First-principles data

According to DFT (r2SCAN), Ru2Ba2Ge2N (C2/m) has a real permittivity ε′ at 633 nm of 1.1 and an ε_2 at 633 nm of 12. According to r2SCAN+U+rVV10, V6O5F19 (P1) has a number of 3d electrons per vanadium atom in filled states of 2.7, a VBM-referenced center of mass of the occupied V 3d partial DOS of -4.56 eV, a number of 2p electrons per oxygen atom in filled states of 4.5, a VBM-referenced center of mass of the occupied O 2p partial DOS of -3.24 eV, a number of 2p electrons per fluorine atom in filled states of 5.4 and a VBM-referenced center of mass of the occupied F 2p partial DOS of -3.75 eV. At the r2SCAN shifted to the HSE06 gap level, SnZnAcH (P3m1) shows a refractive index at 589 nm (E ⊥ c) of 5.09 and a refractive index along the c axis at 589 nm of 3.87. At the DFT (r2SCAN) level, Cr2Na2AsS6 (C2/m) shows a V_zz(Na) of -0.43 ×10²¹ V/m², an EFG asymmetry parameter η at the Na site of 0.29, a Na NQCC (absolute value) of 1.09 MHz, a maximum sodium nuclear quadrupole resonance (NQR) frequency of 0.550 MHz, a V_zz(Cr) of 1.04 ×10²¹ V/m² and an EFG asymmetry parameter η at the Cr site of 0.29. At the DFT (r2SCAN) level, Cs6Bi4O9 (P-1) shows a valence-band separation E_v1 − E_v2 of 0.01 eV. According to r2SCAN+rVV10, Bi3InS6 (R3m) has a basal-plane hole effective mass of 1.1 mₑ and a hole mass parallel to the c-axis of 0.96 mₑ. At the DFT (r2SCAN) level, GaFe2La2 (Immm) shows a number of 4s electrons per gallium atom in filled states of 1.2, an E_F-referenced center of mass of the occupied Ga 4s partial DOS of -6.54 eV, a number of 4p electrons per gallium atom in filled states of 2.5 and an E_F-referenced center of mass of the occupied Ga 4p partial DOS of -2.06 eV. At the r2SCAN+U level, U3Ba4NaO12 (Im-3m) shows a V_zz(Na) of 0.00 ×10²¹ V/m², a V_zz(Ba) of -1.69 ×10²¹ V/m², an EFG asymmetry parameter η at the Ba site of 0.00, a Ba NQCC (absolute value) of 9.64 MHz and a maximum barium nuclear quadrupole resonance (NQR) frequency of 4.82 MHz. At the DFT (r2SCAN) level, LaMg9Ag3 (C2/m) shows an elastic tensor component C44 of 42.8 GPa, an elastic tensor component C55 of 16.5 GPa, an elastic tensor component C66 of 22.1 GPa, an elastic tensor component C15 of 1.0 GPa, an elastic tensor component C25 of -7.5 GPa and an elastic tensor component C35 of 2.1 GPa. According to DFT (r2SCAN), PtSr2 (Fm-3m) has a mean net atomic charge of Sr from Bader analysis of 1.21 e and a mean net atomic charge of Pt from Bader analysis of -2.42 e. At the DFT (r2SCAN) level, Ca3Mg2Au2P4 (P-3m1) shows a Fermi-level density of states of 0.012 per eV per atom. At the r2SCAN shifted to the HSE06 gap level, Li3NbO4 (Pmn21) shows a refractive index in the long-wavelength limit of 1.81, a high-frequency dielectric constant ε_∞ of 3.28, an optical constant n at 589 nm of 1.84, a double refraction at long wavelengths of 0.006, a refractive-index anisotropy at 589 nm of 0.006 and an Abbe number of 43. At the r2SCAN+U level, V9Sb7O32 (P-1) shows a m_e* of 9.40 mₑ. According to r2SCAN+rVV10 shifted to the HSE06 gap, CuLaBaTe3 (Pnma) has a refractive index along the a axis at 589 nm of 3.26, a refractive index along the b axis at 589 nm of 3.23 and a refractive index along the c axis at 589 nm of 3.10. At the DFT (r2SCAN) level, SnIn2CaO6 (R3) shows a conduction-band effective mass parallel to the ab plane of 0.27 mₑ and an electron effective mass along the c axis of 0.29 mₑ. According to r2SCAN+rVV10, C20H16Br2CuN8S2 (P-1) has a hole effective mass along a direction 6° from [110] of 9.1 mₑ.